4H-SiC (#186), F-vacancy pair (F_{C}–Va_{Si}), 4H polytype, charge +2, spin 3/2, on the hexagonal site of Si and the quasi-cubic site of C, about Cs symmetry, nucleus: F with 2 Si at 1.89 to 1.90 Å, part of the defect, 3.29 Å from the atom with the most spin by DD-PBE0 on HSE06 geometries (remark: a state with opposed spins is lower; not HSE06's ground state) -> isotropic ¹⁹F hyperfine coupling a 4.14 MHz, axial ¹⁹F hyperfine coupling b (A∥ = a + 2b) 4.33 MHz, net spin on the atom (in its Voronoi cell) 0.023 electrons
InGaZnO4 (#10), F-Li pair (F_{O}–Li_{Zn}), Ga and Zn ordered in rows, charge +2, spin 1, on the O site with 3 In and 1 Zn at a mean 2.12 Å, about C1 symmetry, nucleus: F with 1 Li at 2.04 Å and 3 In at 2.29 to 2.33 Å, part of the defect, 2.79 Å from the atom with the most spin by HSE06 (remark: in a test radical the isotropic part was over 25% off the all-electron value) -> isotropic ¹⁹F hyperfine coupling a -0.04 MHz, axial ¹⁹F hyperfine coupling b (A∥ = a + 2b) -5.55 MHz
monoclinic HfO2 (#14), C-F pair (C_{O}–F_{O}), charge +2, spin 1/2, on the O site with 3 Hf at a mean 2.08 Å and the O site with 3 Hf at a mean 2.08 Å, about C1 symmetry, nucleus: F with 3 Hf at 2.15 to 2.25 Å, part of the defect, 2.74 Å from the atom with the most spin by r²SCAN on HSE06 geometries (remark: in a test radical the isotropic part was over 25% off the all-electron value) -> isotropic ¹⁹F hyperfine coupling a 67.7 MHz, axial ¹⁹F hyperfine coupling b (A∥ = a + 2b) 17.5 MHz